DFT results

Compound & Symmetry & Case & Method & Remark & Result & measured \\
\hline
BaAg$_2$GaSn & No. 129 & (1 0 0) slab, film thickness 9.5 Å & vdW-DF3-opt2 & - & density of electronic states g(E) within roughly 0.2 eV on either side of the Fermi level 0.519 states/eV per atom & - \\
ordered SnS$_{1.5}$Te$_{0.5}$ & No. 26 & 2D sheet, 1L nanosheet & DFT (LDA) & doubtful & work function Φ 5.9 eV & - \\
KAu3Sn3 & Pmmn & - & r2SCAN+SOC & - & theoretical VBM–CBM gap 0.0 eV & - \\
Ta$_2$MoCrN$_4$ & No. 187 & - & DFT-PBEsol & - & volume per atom 10 Å^3/atom & - \\
anti-NiAs-type niobium nitride & - & rhodium replacing niobium, 1 of 18 replaced & r2SCAN+rVV10 & - & density of electronic states g(E) within roughly 0.4 eV on either side of the Fermi level 0.208 states/eV per atom & - \\
PtSSe & - & phosphorus replacing selenium (site 3 of 4) in a sheet, 1 of 12 replaced & DFT-PBEsol & - & work function Φ 5.4 eV & - \\
ordered Sc$_{0.5}$Al$_{0.5}$N & No. 6 & neutral nitrogen vacancy (site 1 of 8), vs. pure elements, 32 atoms/cell & DFT-r2SCAN & - & E$_f$ 5.1 eV & - \\
chalcopyrite zinc tin phosphide & No. 122 & zirconium replacing zinc, 1 of 10 replaced & DFT-r2SCAN & - & ΔE$_{sub}$ 0.7 eV & - \\
Rb$_2$SeCl$_6$ & No. 225 & neutral chlorine antisite on the selenium site, 36-atom simulation cell & r2SCAN+rVV10 & - & net spin magnetic moment per cell 1 μB; highest spin moment of any atom 0.362 μB & - \\
diamond cubic Si & Fd-3m & F substituting for Si, 1 in 32 & DFT-HSE06 & - & theoretical largest spacing between adjacent energy levels near the Fermi level 0.572 eV; theoretical E$_{gap}$ (HOMO-LUMO) 0.572 eV; net spin magnetic moment per cell 1 μB; highest spin moment of any atom 0.236 μB & undoped Si (diamond structure, Fd-3m): band gap 1.12 eV \\
Mg$_3$AgCu$_2$ & No. 123 & (1 1 0) slab, film thickness 6.6 Å & DFT-r2SCAN & doubtful & density of electronic states g(E) within roughly 0.2 eV on either side of the Fermi level 0.463 states/eV per atom & - \\
Pd$_3$AuZn$_4$ & No. 123 & (1 1 0) slab, film thickness 6.1 Å & DFT-r2SCAN & - & mean NN distance 2.617 Å; separation of the film's two opposite outermost atomic planes 4.286 Å; separation of the closest pair of atoms 2.554 Å & - \\
Mo2Se3Te & C2/m & sheet, 1 layer & HSE06+D3 & - & mean NN distance 2.539 Å; vertical height h between the lowest and highest atoms 3.518 Å; lattice parameter a 3.320 Å; lattice constant b 5.740 Å & - \\
SrI4 & P-1 & neutral I vacancy (next to 1 I and 3 Sr), 30-atom cell & DFT-r2SCAN & - & net spin magnetic moment per cell 1 μB; highest spin moment of any atom 0.441 μB & - \\
IrGeSe & P21 & (100) surface, 11.2 Å film & SCAN & doubtful: it includes the strain energy of another functional's geometry & surface energy γ 1.0 J m⁻² & - \\
Ca3TaNb3N8 & R-3m & neutral Ca vacancy, 30-atom cell & DFT-PBEsol & - & density of electronic states g(E) within roughly 0.4 eV on either side of the Fermi level 0.206 states/eV per atom & - \\